DFT results

A sheet of Al2S2Se (C2/m) (4 layers) was studied in r²SCAN+D4, where its electron affinity equals 3.6 eV.

Within TASK, iodine-site bromine (2-fold site) in a sheet of scandium oxyiodide (12.5% Br substitution) (remark: doubtful) is found to have an electron affinity of 3.4 eV.

the (10-10) TlRbI2 surface (#166) (film thickness 5.8 Å) was studied in N12-SX (remark: doubtful: a label or description may not fit the structure that was computed), where its electron affinity equals 2.2 eV.

Within r²SCAN, an atomically thin sheet of ScGe2Sb3Te8 (#8) (1 layer thick) (remark: doubtful) is found to have an electron affinity of 4.5 eV.

Within r²SCAN, the (100) surface of Ca4GeS5 (I4) (8.9 Å film) is found to have an electron affinity of 1.8 eV.

An atomically thin sheet of Y2CI2 (#166) (number of layers: 2) was studied in rSCAN, where its electron affinity equals 4.6 eV.

Within HSE12+SOC, the (010) ordered Sc0.75Ga0.25N surface (#12) (film thickness 4.7 Å) is found to have an electron affinity of 2.4 eV.

The (010) surface of AgGaSTe (Cc) (12.7 Å film) was studied in HSE06, where its electron affinity equals 3.8 eV.

Within r²SCAN+rVV10, the (010) ordered Hg0.2Zn0.8Se0.2Te0.8 surface (#8) (film thickness 4.3 Å) is found to have an electron affinity of 3.3 eV.

A sheet of SiTe (Cmc21) (3 layers) was studied in SCAN+rVV10, where its electron affinity equals 3.9 eV.

Within HSE03, the (010) ZnSnO2 surface (#6) (film thickness 8.5 Å) is found to have an electron affinity of 3.0 eV.

Within PBEsol, the (010) Cu2Sr3O5 surface (#71) (film thickness 5.9 Å) is found to have an electron affinity of 3.3 eV.

An atomically thin sheet of InSnS2Br (#11) (number of layers: 2) was studied in LDA, where its electron affinity equals 5.0 eV.

the (010) Pb4O2SBr2 surface (#12) (film thickness 6.1 Å) was studied in HISS, where its electron affinity equals 3.3 eV.

Within r²SCAN, the (110) surface of Sr4PbS5 (I4/m) (13.3 Å film) is found to have an electron affinity of 1.3 eV.

Within LDA, the (001) scheelite-type scandium vanadate surface (#88) (film thickness 7.9 Å) is found to have an electron affinity of 5.7 eV.

Within PBEsol, the (010) surface of CuSnBiTe3 (P21/m) (4.2 Å film) is found to have an electron affinity of 3.9 eV.

Within r²SCAN+SOC, the (110) Bi2SnZn surface (#122) (film thickness 4.6 Å) is found to have an electron affinity of 4.1 eV.

Within LDA, the (001) scheelite-type lutetium phosphate surface (film thickness 13.7 Å) is found to have an electron affinity of 2.7 eV.

Within vdW-DF-cx, the (100) AlZn2AgSe4 surface (#121) (film thickness 14.4 Å) is found to have an electron affinity of 4.7 eV.

Within optB88-vdW, the (010) strontium disulfide surface (#15) (film thickness 4.5 Å) is found to have an electron affinity of 3.3 eV.

The (110) surface of Ag2GeSbS4 (Pmn21) (10.3 Å film) was studied in r²SCAN+D3(BJ)-ATM, where its electron affinity equals 3.5 eV.

Within HISS, the (100) AgLaOSe surface (#129) (film thickness 10.2 Å) is found to have an electron affinity of 2.4 eV.

the (001) clinopyroxene CoSrGe2O6 surface (film thickness 5.3 Å) was studied in HSE12, where its electron affinity equals 2.7 eV.

the (010) ordered Mg0.5Zn0.5Se0.75Te0.25 surface (#8) (film thickness 4.2 Å) was studied in MS1, where its electron affinity equals 2.9 eV.

the (010) CsAsH surface (#12) (film thickness 11.3 Å) was studied in HSEsol, where its electron affinity equals 1.5 eV.

Within r²SCAN, the (001) AlCsSe2 surface (#15) (film thickness 16.6 Å) is found to have an electron affinity of 2.3 eV.

Within rev-vdW-DF2, an atomically thin sheet of α-tin monoxide (number of layers: 3) is found to have an electron affinity of 3.8 eV. When SnO (P4/nmm) is measured, the electron affinity is 3.8 eV (printed film about 4 nm thick, UPS).

Within rev-vdW-DF2, a neutral vacancy on the tellurium sublattice in a sheet of ordered InTe0.5S0.5 (36-site supercell) (remark: doubtful) is found to have an electron affinity of 5.0 eV.

A sheet of InGaSe2 (P3m1) (3 layers) was studied in PBEsol+D3 (remark: doubtful), where its electron affinity equals 4.5 eV.

Within HSE06, the (010) YCaO4 surface (#8) (film thickness 7.5 Å) is found to have an electron affinity of 5.4 eV.

Within PBEsol, the (001) surface of alpha-cristobalite SiO2 (P41212) (12.3 Å film) is found to have an electron affinity of 4.4 eV. Experiment gives SiO2 (amorphous) an electron affinity of 0.9 eV (298 K).